Calculated properties

V₄N₃(100) slab (I4/mmm, #139), 10.1 Å thin film / HSE06 / work function: 3.3 eV
SbP₅(001) slab (P2₁/m, #11), 10.8 Å thin film / SG4 / electron affinity: 4.6 eV
ScCaSb (I4/mmm, #139), neutral point defect Sb_Ca, supercell size: 30 atoms / vdW-DF3-opt2 / D(E) averaged from about 0.4 eV below to about 0.4 eV above EF: 0.887 states/eV per atom
Ba4PtPd2 (I-42d), Al substituting for Pt, 1 in 4 / HSE06 / energy of substitution: 2.1 eV
GaMn (R3̄m, #166), point defect Ti_Mn (site 1 of 3), 1 out of 13 / PET-OMat-S (machine-learned potential) / energy of substitution: -0.4 eV
scheelite-type lutetium orthovanadate (I4₁/a, #88), point defect Ir_V, 1 out of 4 / r²SCAN / total magnetic moment per cell: 2 μ_B
VNb₂Ti(110) slab (F4̄3m, #216), 4.5 Å thin film / BEEF-vdW (remark: doubtful) / work function: 4.5 eV
ordered Hf₀.₂₅Ti₁.₇₅CN (R3m, #160), point defect Fe_Ti (site 4 of 7), Fe doping level: 4.76% / HSE06 / total magnetic moment per cell: 4.658 μ_B / largest local spin magnetic moment μ_spin: 3.722 μ_B
RhV₇ (Im3̄m, #229), point defect Fe_Rh, 1 out of 4 / HSE06 / D(E) averaged from about 0.4 eV below to about 0.4 eV above EF: 0.880 states/eV per atom
HfTi₂Ag₂S₆ (P3̄1m, #162), neutral point defect S_Ag, 33-atom supercell, elemental reference states / LDA (remark: doubtful: it includes the strain energy of another functional's geometry) / defect formation energy: 0.4 eV
NbHg₂F₆ (P3̄1m, #162), neutral point defect V_Hg, 27-atom supercell, elemental reference states / LDA (remark: doubtful: it includes the strain energy of another functional's geometry) / defect formation energy: 0.4 eV
ordered MoS₁.₅Te₀.₅ (Pmc2₁, #26), ultrathin sheet, 2-layer-thick film / r²SCAN+rVV10 (remark: doubtful) / VBM depth below vacuum: 6.1 eV
PbO₂ (lead dioxide) (Pnma, #62), point defect W_Pb, 1 out of 8 / r²SCAN / D(E) averaged from about 0.4 eV below to about 0.4 eV above EF: 0.114 states/eV per atom
Ca2GaGeAs (P21/m) / r²SCAN+rVV10 / computed gap between the highest occupied and lowest unoccupied levels: 0.029 eV
La₅B₂N₄O₂ (P1̄, #2), neutral point defect V_O, supercell size: 26 atoms / PBEsol (remark: doubtful: it relaxed to a cell whose proportions differ from the given one's by over 8%) / D(E) averaged from about 0.4 eV below to about 0.4 eV above EF: 0.323 states/eV per atom
ZnPd₄Sc₂Y(112̄0) slab (R3̄m, #166), 11.4 Å thin film / HSE06 (remark: doubtful: it includes the strain energy of another functional's geometry) / surface formation energy: 1.2 J/m2
Ca₂SrBa₄ (R3̄m, #166) / PET-MAD-S 1.6 (machine-learned potential) / VRH shear modulus G: 4.81 GPa / E_VRH: 12.55 GPa / stiffness matrix element C11: 22.38 GPa / stiffness matrix element C12: 6.41 GPa / stiffness matrix element C13: 3.09 GPa / stiffness matrix element C33: 26.10 GPa
Co₃Ir₃MoW (P6̄m2, #187) / HISS / D(E) averaged from about 0.4 eV below to about 0.4 eV above EF: 0.247 states/eV per atom / spin polarization ratio near the Fermi energy: 34.59 % / largest local spin magnetic moment μ_spin: 2.067 μ_B
Fe₃B₄(010) slab (Immm, #71), 4.4 Å thin film / PBEsol+DMFT / largest screened d-shell local moment in the paramagnetic phase: 1.149 μ_B / largest instantaneous d-electron local moment: 2.004 μ_B / quasiparticle mass enhancement: 3.038
Mg5Zn4 (I4/mmm) / HSE06 (remark: doubtful: it includes the strain energy of another functional's geometry) / heat of formation: 0.0 eV atom⁻¹
Ca4Cd3Ag (Im-3m) / MS-B86bl (remark: doubtful: it includes the strain energy of another functional's geometry) / heat of formation: -0.3 eV atom⁻¹
Mn8GaGe3 (Amm2) / HSE06 (remark: doubtful: it includes the strain energy of another functional's geometry) / enthalpy of mixing ΔH_mix from the I4/mmm end members Mn₂Ge and Mn₂Ga: -15.44 meV/atom
SrAg6As2 (P4/mmm), Zn substituting for Ag (site 1 of 3), 1 in 24 / WC (remark: doubtful: it includes the strain energy of another functional's geometry) / energy of substitution: -0.2 eV
NiAs-type AlP (P63/mmc) / WC / D(E) averaged from about 0.4 eV below to about 0.4 eV above EF: 0.187 states/eV per atom